{"compound": "monoclinic GaInPSb", "space_group": "Cm, No. 8", "system": "lead at the indium position (next to 1 P and 3 Sb), 1/9 substitution", "method": "HSE06", "remark": "doubtful: it includes the strain energy of another functional's geometry", "energy of substitution [eV]": 1.55}
{"compound": "hexagonal CFFrO₃Pb(11-20) surface", "space_group": "P-6m2, No. 187", "system": "thickness t = 5.4 Å", "method": "N12-SX", "theoretical band gap [eV]": 4.99}
{"compound": "cubic LiPbRhZr(110) surface", "space_group": "F-43m, No. 216", "system": "thickness t = 11.5 Å", "method": "r2SCAN", "electron work function [eV]": 3.15}
{"compound": "hexagonal BiN₂STi₄", "space_group": "P-6m2, No. 187", "method": "MS0", "average DOS within approximately ±0.4 eV of the Fermi level [states/eV per atom]": 0.485}
{"compound": "AlNbO4", "space_group": "C2/c", "system": "(010) surface, 5.0 Å film", "method": "r2SCAN", "surface formation energy [J/m2]": 1.62}
{"compound": "rhombohedral Bi₂Cs₃K₂Li", "space_group": "R-3m, No. 166", "method": "AM05", "remark": "doubtful", "mh* (harmonic average over directions) [m0]": 1.541}
{"compound": "CuGa4AlTe8", "space_group": "P-42m", "system": "Si substituting for Ga, 1 in 8", "method": "TM", "remark": "doubtful", "total magnetic moment per cell [μ_B]": 0.393, "highest spin moment of any atom [μ_B]": 0.044}
{"compound": "triclinic CsF₇HI(010) surface", "space_group": "P-1, No. 2", "system": "thickness t = 15.5 Å", "method": "PBEsol", "ionisation energy [eV]": 8.25}
{"compound": "SbScSe₂Te", "system": "sulfur at the tellurium position (next to 3 Sb) in a sheet, 1/6 substitution", "method": "HSE06", "remark": "doubtful", "ionisation energy [eV]": 5.22}
{"compound": "orthorhombic Hg₂MgSe₃", "space_group": "Imm2, No. 44", "method": "HSEsol", "theoretical band gap [eV]": 0.86}
{"compound": "Ca2Ni4ZnP3", "space_group": "P-4m2", "system": "neutral P vacancy (5-fold site), 30-atom cell, from the pure elements", "method": "PET-OMAD-S (machine-learned potential)", "defect formation energy [eV]": 3.34}
{"compound": "tetragonal TiW₄(100) surface", "space_group": "I4/m, No. 87", "system": "thickness t = 10.6 Å", "method": "PBEsol", "electron work function [eV]": 4.47}
{"compound": "rhombohedral AsScSeY", "space_group": "R3m, No. 160", "system": "neutral vacancy on the selenium sublattice, 52-atom supercell", "method": "HSE06", "average DOS within approximately ±0.4 eV of the Fermi level [states/eV per atom]": 0.421}
{"compound": "Ag₃In₈Zn", "system": "(111) slab, thickness ~11 Å, Sn replacing the outermost In atoms", "method": "SG4", "theoretical band gap [eV]": 0.00}
{"compound": "trigonal Ba₃O₉Ru₂Sc", "space_group": "P-3m1, No. 164", "system": "potassium at the barium position (site 1 of 2), 1/6 substitution", "method": "WC", "average DOS within approximately ±0.4 eV of the Fermi level [states/eV per atom]": 0.475, "total magnetic moment per cell [μ_B]": 0.000, "highest spin moment of any atom [μ_B]": 1.149}
{"compound": "CrB-type BMn", "system": "iron at the manganese position, 1/12 substitution", "method": "PBEsol", "average DOS within approximately ±0.4 eV of the Fermi level [states/eV per atom]": 0.646, "spin polarization P close to the Fermi level [%]": 16.36, "total magnetic moment per cell [μ_B]": 19.27, "highest spin moment of any atom [μ_B]": 1.656}